{"compound": "C5H4Br2CuN", "space_group": "P21/c", "method": "r2SCAN+rVV10", "n-type DOS effective mass [mₑ]": 12, "300 K effective density of conduction-band states NC [cm⁻³]": 9.9e+20, "CB1–CB2 separation [eV]": 0.00, "hole effective mass [mₑ]": 5.3, "mdh* [mₑ]": 5.1, "Nv at 300 K [cm⁻³]": 2.9e+20}
{"compound": "Zr3N2S", "space_group": "P63/mmc", "method": "r2SCAN meta-GGA", "Fermi-level density of states [per eV per atom]": 0.26}